We ran r2SCAN meta-GGA on an electron trapped by its own lattice distortion in ZrCuNaS3 in Cmcm (remark: no self-trapped carrier was found) and found that its trapping energy is 0.00 eV.
When V6ZrP4(11-20) surface in P-6m2 (terminated by P over 2 V) is calculated with r2SCAN meta-GGA, the work function is 3.83 eV.
When the (110) surface of V4SiSe4S4 in F-43m (ending in half a plane of Se2S2 over V, V2SiSe2S2, V and Se2S2) is calculated with r2SCAN meta-GGA, the surface energy is 0.52 J/m².
We ran r2SCAN meta-GGA on a dilute As dopant in A15 Mo3Ge in Pm-3n (remark: it replaces Ge) and found that its heat of solution at saturation is 0.57 eV and its change of volume is -0.1 Å³ per solute atom.
We ran HSE06 hybrid DFT on the (10-1) surface of MgTi2O2(PO4)2 in P21/c (ending in O over O, O, half a plane of P, O, O and Ti, from the bulk band edges) and found that its ionization energy is 10.51 eV.
When substitutional O on the N site (O_N) in pyrite-type GeN2 in Pa-3 is calculated with r²SCAN with HSE06 band edges, the transition level above valence band (+1/0) is 1.01 eV, the transition level below conduction band (+1/0) is 2.85 eV, the transition level above valence band (0/-1) is 1.33 eV and the transition level below conduction band (0/-1) is 2.52 eV.
When Zn vacancy in CdZn3Te4 in P-43m (in the growth that favours it most) is calculated with r²SCAN+rVV10 with HSE06 band edges (remark: further charges may be stable), the formation energy with Fermi level at valence band top (charge +2) is 2.21 eV, the formation energy with Fermi level at valence band top (charge -1) is 1.98 eV and the formation energy with Fermi level at valence band top (charge -2) is 2.57 eV.
When PdSr2O3(1 1 0) surface in Immm (terminated by Sr2PdO2 over O) is calculated with r2SCAN meta-GGA, the work function is 3.21 eV.